[r2SCAN meta-GGA] CoPd15Se32 in P-1: volume = 20.9 Å³ per atom
[r2SCAN+rVV10] Cs6SI4 in R-3c, no. 167: volume = 51.7 Å³ per atom
[r2SCAN+rVV10] SrYCuTe3 in Pnma: volume = 29.4 Å³ per atom
[r2SCAN+rVV10] PdK2F4 in C2/m, no. 12: volume = 16.6 Å³ per atom
[r2SCAN+rVV10] Au7Ag6 in R-3m, no. 166: volume = 18.2 Å³ per atom
[r2SCAN meta-GGA] Ni4Y3As4 in Immm, no. 71: volume = 16.5 Å³ per atom
[r2SCAN meta-GGA] InCuBaS3 in Cmcm, no. 63: volume = 22.2 Å³ per atom
[r2SCAN meta-GGA] Co17WSi6B3 in Amm2, no. 38, spin-unpolarized: volume = 10.0 Å³ per atom
[HSE06 hybrid DFT] Ba3La4O9 in R3: volume = 19.6 Å³ per atom
[r2SCAN+rVV10] InCs3F6 in Fm-3m, no. 225: volume = 22.4 Å³ per atom
[r2SCAN meta-GGA] Pd7SnP2 in I4/mmm: volume = 15.6 Å³ per atom
[r2SCAN meta-GGA] SnMgCu2Te4 in I-4, no. 82: volume = 29.9 Å³ per atom